Simulation summary

formula; symmetry; case; theory; result
La4Au6CuAgAl8; I-42m; -; r²SCAN; "density 8.570 g/cm³; mean distance to the nearest neighbour 2.705 Å; lattice constant a 6.276 Å; lattice constant c 20.90 Å; mean distance from Ag to its 4 nearest neighbours 2.686 Å; mean distance from Cu to its 4 nearest neighbours 2.477 Å"
Ag2CuSnSe4 (silver copper tin selenide); I-4; -; HSEsol; density of states within about 0.2 eV of the Fermi level 0.523 states/eV per atom
(110) intermetallic Ag7Cu3 surface; P4/mmm; 8.1 Å thick; BEEF-vdW; density of states within about 0.2 eV of the Fermi level 0.312 states/eV per atom
A15 SnTa3; -; bismuth dopant on a tantalum site (BiTa), 1-in-24 replacement; optB86b-vdW; density of states within about 0.4 eV of the Fermi level 0.790 states/eV per atom